[DFT (PBEsol)] HfZr2Pt4Bi4 (space group Ama2): formation enthalpy = -0.65 eV per atom
[WC+SOC] sodium hexafluorostannate (space group P-31m): theoretical band gap = 5.20 eV
[PET-OMat-S (machine-learned potential)] V3Ta2Al (space group P4/mmm): lowest optical-branch frequency at the BZ center (negative for an imaginary mode) = 84.37 1/cm
[r2SCAN meta-GGA] In3PAs2 (space group P-3m1): C44 = 43.27 GPa, Poisson's ratio (Hill) = 0.303, longitudinal wave velocity of the polycrystalline aggregate = 4.326 km s⁻¹, polycrystalline shear wave velocity = 2.301 km s⁻¹, Debye temperature derived from elastic moduli = 272.3 K